Simulation summary

Compound, Space group, System, Functional, Vacuum work function [eV]
(001)-oriented BaMn2Sn2 surface, I4/mmm, "top layer a half layer of Ba, then Sn", r2SCAN, 2.17
Sm3TlC, Pm-3m, "(100) surface, ending in SmTl over Sm2C", r2SCAN, 2.98
(011)-oriented LaYNiPd surface, Amm2, "top layer a half layer of Y, then Pd", r2SCAN, 3.10
(100)-oriented Mg2Rh5GeB2 surface, P4/mbm, "top layer Mg, then Rh", r2SCAN, 4.20
(0001)-oriented ZrNiAl-type LaPtSn surface, -, "top layer La3Pt, then Pt2Sn3", r2SCAN, 2.89
(101)-oriented NbGa2Al surface, I-4m2, "top layer Ga, then Al", r2SCAN, 4.21
(021)-oriented Ba4Ir3O10 surface, Cmce, "top layer BaO, then Ir", r2SCAN, 3.13
A15 Mo3Ga, Pm-3n, "(110) surface, ending in half a plane of Ga over Mo", r2SCAN, 4.60